crystal	case	method	remark	equilibrium defect charge state across the full band gap of In₀.₅Ga₀.₅As [e]
an As dangling bond (backed by one As, one Ga and one In) with added Br near the interface of Al2O3 on As-terminated In0.5Ga0.5As(001)	0.9 Å into the In0.5Ga0.5As from interface 1, the upper As-terminated (001) face of In0.5Ga0.5As against Al2O3	HISS	one site in one model; shallow levels aren't counted; a lower structure may be missing; the passivant also bonds to other atoms	0.00